Calculated properties

Task: estimate the r2SCAN+rVV10 result for a wurtzite ZnO(0001) capacitor with shorted RhAl(110) electrodes (8 cation planes thick, CsCl-type RhAl strained to fit the film, abrupt single-domain model, at the interface that the polarization points toward) (remark: not checked against measurements; the electrode is strained by up to 6.0%).
Answer: surface density of contacts between the film's Zn and the electrode's Rh 11.1 per nm², minimum Zn(film)–Rh(electrode) interatomic distance d$_{min}$ 2.55 Å, mean contact distance d(Zn_film–Rh_electrode) 2.71 Å, surface density of contacts between the film's Zn and the electrode's Al 8.9 per nm², minimum Zn(film)–Al(electrode) interatomic distance d$_{min}$ 2.78 Å and mean contact distance d(Zn_film–Al_electrode) 2.82 Å

Q: What does optB88-vdW//rev-vdW-DF2 give for the reaction chd* → cyclo[CH2CHCHCHCHCH]* + H* on Rh(111) precovered with 1.9 (MeCp) per nm² (1.57 nm² cell, chd: 1,3-cyclohexadiene) (remark: the same calculation in rev-vdW-DF2 missed its lab check on clean surfaces' barriers; the saddle is mainly another motion than the bond's breaking)?
A: The forward activation barrier from the adsorbed reactant is 0.42 eV.